Computed values

melt-quenched amorphous InGaZnO$_4$ (quench rate 270 K/ps), O atom (bonded to 3 In and 1 Ga; 2.80 Å from the defect) at an O vacancy holding two H (charge 0; as two H on metals; the missing O was bonded to 1 In, 1 Ga and 2 Zn; nearest metals Ga at 1.8 Å, Zn at 2.0 Å, In at 2.2 Å, Zn at 2.3 Å and In at 3.6 Å)
functional: HSE06 on r2SCAN geometries
remark: such values missed their lab check; a learned potential made the glass
quadrupole coupling C_Q of ¹⁷O: 2.50 MHz